Q: What does WC give for the (001) surface plane of rock-salt nickel hydride (9.3-Å-thick slab) (remark: doubtful: it includes the strain energy of another functional's geometry)?
A: The specific surface energy is 1.59 J m-2.

Task: estimate the PET-OMAD-S (machine-learned potential) result for the (112̄0) surface plane of Ge₅Si₂C in P3m1 (9.4-Å-thick slab).
Answer: specific surface energy 0.87 J m-2

Q: What does optB88-vdW give for the (100) surface plane of Ti₃NbN₄ in I4/mmm (8.6-Å-thick slab) (remark: doubtful: it includes the strain energy of another functional's geometry)?
A: The specific surface energy is 1.65 J m-2.

Task: estimate the PBE result for the (101̄0) surface plane of TiTaAlC in P3̄m1 (10.7-Å-thick slab).
Answer: specific surface energy 2.81 J m-2